Computed values

compound & symmetry & system & functional & remark & result & measured \\
\hline
La2Ni2I & P-6m2 & - & BLYP & doubtful: it includes the strain energy of another functional's geometry & E$_{form}$ -0.75 eV per atom & - \\
TaRu11 & R32 & - & GGA-PBE & - & DOS within ~0.4 eV of E$_F$ 0.953 states/eV per atom & - \\
Sc2CaZrO6 & R3 & - & rigid-ion Morse (force field) & - & minimum optical phonon frequency ω$_{min}$ at the Γ point (imaginary modes negative) 210.8 1/cm & - \\
Ca$_2$FeO$_3$Cl & - & free-standing 2D crystal, in-plane ε$_{xx}$ = ε$_{yy}$ = -1% & r²SCAN & - & work function φ 4.52 eV & - \\
lithium nitride (Li$_3$N) & #191 & - & TASK & - & calculated VBM–CBM gap 1.87 eV & band gap = 2.2 eV (300 K) \\
Au-Cu-Sn compound AuCuSn$_2$ & #12 & uniaxial [001] strain of -3%, laterally clamped & GGA-PBE & - & calculated VBM–CBM gap 0.00 eV & - \\
Ni-Au-Al compound NiAuAl & #119 & - & MACE-MPA-0 (machine-learned potential) & - & volume 17.0 A^3/atom & - \\
niobium titanium oxide (NbTi$_3$O$_8$) & #12 & - & GGA-PBEsol & - & shortest Ti–X distance (X in the first shell) 1.958 Å; longest center-to-vertex distance in the Ti coordination polyhedron 1.996 Å & - \\
RbO & F-43m & - & MACE-MPA-0 (machine-learned potential) & - & E − E(P$\bar{6}$2m) 428.1 meV/atom & - \\
scandium gallium nitride (ScGaN$_2$) & #156 & using the InGaN$_2$ cell parameters & HSE & - & calculated VBM–CBM gap 3.39 eV & - \\
wurtzite GaAs & #186 & - & GW (G0W0 from LDA) & - & calculated smallest direct gap 0.963 eV & GaAs (F-43m): band gap = 1.42 eV (300 K, bulk) \\
cesium fluoride (CsF) & - & free-standing 2D crystal & vdW-DF-cx & - & m$_h$* (harmonic average over directions) 1.387 mₑ & - \\
InGaPSb & #160 & - & GGA-PBEsol & - & minimum optical phonon frequency ω$_{min}$ at the Γ point (imaginary modes negative) 47.28 1/cm & - \\
PbSiGe$_2$ & #156 & - & MACE-MPA-0 (machine-learned potential) & - & polycrystalline shear modulus in the Voigt-Reuss-Hill approximation 19.20 GPa; Hill-averaged Young's modulus 51.24 GPa; single-crystal elastic constant C11 79.32 GPa; single-crystal elastic constant C12 37.33 GPa; single-crystal elastic constant C13 35.56 GPa; single-crystal elastic constant C33 88.14 GPa & - \\
iron cobalt boride (FeCoB) & #46 & +0.75% biaxial strain parallel to (001) & GGA-PBEsol & - & magnetic moment per atom 0.98 μB per atom & - \\
CaMgSi$_2$O$_6$ diopside & - & -2% biaxial strain parallel to (001) & LDA & - & average electron effective mass 0.45 mₑ & - \\
lead hafnium zirconium oxide (Pb$_2$HfZrO$_6$) & #107 & - & r²SCAN & - & volume 14.4 A^3/atom & - \\
erbium tantalum oxide (ErTaO$_4$) & #119 & - & GGA-PBEsol & - & DOS within ~0.2 eV of E$_F$ 1.071 states/eV per atom; spin polarisation near the Fermi level -100 %; max. atomic spin moment m$_s$ 2.859 Bohr magnetons & - \\
Na$_3$OCl & #221 & +1% biaxial strain parallel to (001) & r²SCAN & - & low-frequency dielectric constant 16.8 & - \\
barium strontium titanium oxide (BaSrTi$_2$O$_6$) & #225 & [111] axis strained uniaxially by +1.5% & PET-OMat-S (machine-learned potential) & - & volume 12.8 A^3/atom & - \\
Hf$_4$CN$_2$ & #139 & - & r²SCAN & - & DOS within ~0.2 eV of E$_F$ 0.432 states/eV per atom & - \\
L12 MgAg$_3$ & - & - & GGA-PBEsol & - & minimum optical phonon frequency ω$_{min}$ at the Γ point (imaginary modes negative) 107.3 1/cm & - \\
Cu2CdSnO4 & P312 & +3% biaxial strain in the (10-10) plane & MACE-MPA-0 (machine-learned potential) & - & volume 15.0 A^3/atom & - \\
ZnAl$_2$P$_2$I$_2$ & #5 & -2% biaxial strain parallel to (001) & HSE06@PBE & - & calculated VBM–CBM gap 1.90 eV & - \\